First-principles data

When triclinic Ta₅VRhNi (space group P1) (P1 ordering, 58% unlike pairs) is calculated with DFT-r2SCAN, the theoretical electronic band gap is 0.0 eV.
We ran DFT-PBEsol on Sr2Bi2O2Se3 (space group C2/m) (+3% biaxial strain in the (001) plane, other dimensions held) and found that its theoretical electronic band gap is 1.1 eV.
We ran DFT-HSE06 on tetragonal BaGaSiF (space group P4/nmm) and found that its theoretical electronic band gap is 0.0 eV.
We ran HSE12s on WIr2Co (space group Amm2) and found that its theoretical electronic band gap is 0.0 eV.
We ran HSE06+D3 on C4H2N4S4 (space group C2/c) (at 3 GPa) and found that its theoretical electronic band gap is 4.3 eV.
We ran optB86b-vdW on tetragonal NbIrGe (space group P4̄2m) and found that its theoretical electronic band gap is 0.0 eV.
When triclinic Zr₂CrWTa₄C₈ (space group P1̄) is calculated with DFT-HSE06, the theoretical electronic band gap is 0.0 eV.
We ran mBEEF on orthorhombic YLuO₃ (space group Pnma) (biaxially strained by +3% in the (100) plane) and found that its theoretical electronic band gap is 4.9 eV.
When Ruddlesden-Popper Ba2ZrO4 (space group I4/mmm) (+3% shear strain between [001] and [100]) is calculated with GLLB-SC, the theoretical electronic band gap is 5.9 eV.
We ran DFT-HSE06 on orthorhombic NiSeO₃ (space group Pnma) (biaxially strained by -3% in the (001) plane) (remark: not the ground state) and found that its theoretical electronic band gap is 4.1 eV.
When monoclinic Sn₃PbO₈ (space group Pm) is calculated with revTPSS, the theoretical electronic band gap is 0.5 eV.
When tetragonal ScPtCo₂ (space group P4/mmm) (90° spin-spiral state) is calculated with DFT-PBEsol, the theoretical electronic band gap is 0.0 eV.